Calculated properties

galena (lead sulfide) (space group #225), (110) face, t_film = 4.2 Å
functional: PBE
CBM depth below vacuum: 2.89 eV
expt.: PbS (Fm-3m): electron affinity = 4.6 eV (300 K)

SiGe(010) surface (space group #44), hydrogen-terminated film, 12.9 Å thick
functional: SCAN
CBM depth below vacuum: 3.89 eV

stishovite (silica) (space group #136), (100) face, t_film = 10.5 Å
functional: RPBE
CBM depth below vacuum: 4.11 eV
expt.: SiO2 (phase not stated): electron affinity = 0.9 eV

argutite (germanium dioxide), (100) face, t_film = 8.9 Å
functional: LAK
CBM depth below vacuum: 5.78 eV

tantalum phosphide(110) surface (space group #109), t_film = 8.3 Å
functional: r2SCAN
CBM depth below vacuum: 3.98 eV

perovskite yttrium chromite(001) surface, t_film = 7.8 Å
functional: LDA
remark: not the ground state
CBM depth below vacuum: 3.97 eV

Pb2OFCl(110) surface (space group #67), t_film = 5.3 Å
functional: HSE06
CBM depth below vacuum: 2.12 eV

romarchite (tin monoxide), 2D form, number of layers: 3
functional: LDA
CBM depth below vacuum: 3.94 eV
expt.: SnO (P4/nmm): electron affinity = 3.8 eV (printed film about 4 nm thick, UPS)

BaS2 (space group C2/c), (010) surface, 4.8 Å film
functional: HSE06@PBE
CBM depth below vacuum: 2.92 eV

InScNP(11-20) surface (space group #160), t_film = 7.5 Å
functional: HSE06
CBM depth below vacuum: 3.27 eV

CdHgSe2 (space group P3m1), (11-20) surface, 6.6 Å film
functional: HSE06
CBM depth below vacuum: 4.15 eV

GeSb2SeTe3, 2D form
functional: PBE
remark: doubtful
CBM depth below vacuum: 5.17 eV

Cd2SnO4, (010) film, about 10 Å thick, with Zn for the outermost Cd
functional: HSE06@PBE
CBM depth below vacuum: 5.57 eV

wurtzite ZnS (space group P63mc), (10-10) surface, 13.3 Å film
functional: LAK
CBM depth below vacuum: 3.39 eV
expt.: ZnS (phase not stated): electron affinity = 3.9 eV (300 K)

GaAlNAs(11-20) surface (space group #156), t_film = 3.5 Å
functional: PBEsol
CBM depth below vacuum: 3.21 eV

Pb2SeTe(11-20) surface (space group #166), t_film = 8.9 Å
functional: r2SCAN
CBM depth below vacuum: 3.68 eV

Ga2TeSe (space group #160), 2D form, number of layers: 2
functional: PBE+D3
remark: doubtful
CBM depth below vacuum: 3.64 eV

MgZnO2(010) surface (space group #12), t_film = 7.5 Å
functional: HSEsol
CBM depth below vacuum: 3.27 eV

PbCdTe2 (space group R-3m), (11-20) surface, 9.0 Å film
functional: PBE
CBM depth below vacuum: 4.06 eV

ilmenite-type ZnGeO3 (space group R-3), (11-20) surface, 10.0 Å film
functional: HSE06@PBE
remark: doubtful: the cells may differ in a second way, such as a distortion that only some of them made, so their differences needn't come from the stated change
CBM depth below vacuum: 5.11 eV

germanium monoxide, 2D form
functional: HSE06
CBM depth below vacuum: 2.65 eV

hafnium titanate, film with its surfaces parallel to the (100) planes, ≈12-Å-thick layer with the outermost O substituted by Te, indices in the ordered crystal's lattice basis
functional: r2SCAN
CBM depth below vacuum: 4.63 eV

Sb2SeTe2 (space group #160), 2D form, 1-layer
functional: LDA
remark: doubtful
CBM depth below vacuum: 4.30 eV

zinc-blende SnGe(110) surface, hydrogen-terminated film, 11.0 Å thick
functional: PW91
CBM depth below vacuum: 4.27 eV

tetragonal silver gallium sulfide(110) surface, t_film = 12.0 Å
functional: PBEsol
CBM depth below vacuum: 4.47 eV

calcium carbide-II(010) surface, t_film = 8.2 Å
functional: r2SCAN
CBM depth below vacuum: 3.10 eV

cubic silver oxide(111) surface (space group #224), t_film = 5.4 Å
functional: PBEsol
CBM depth below vacuum: 4.66 eV

HfO2 (space group Pca21), (100) surface, 10.4 Å film
functional: PBEsol
CBM depth below vacuum: 3.01 eV
expt.: HfO2 (phase not stated): electron affinity = 2.7 eV

Si5C3, sheet
functional: r2SCAN
CBM depth below vacuum: 3.30 eV

In2MoO6 (space group P42/mnm), (001) surface, 9.6 Å film
functional: PBEsol
CBM depth below vacuum: 3.47 eV

sodium selenide, film with its surfaces parallel to the (110) planes, ca. 10 Å thick, outermost sodium exchanged for lithium
functional: HSE06@PBE
CBM depth below vacuum: 2.79 eV

WMo2S3Se3 (space group #8), 2D form, number of layers: 2
functional: rev-vdW-DF2
remark: doubtful
CBM depth below vacuum: 4.33 eV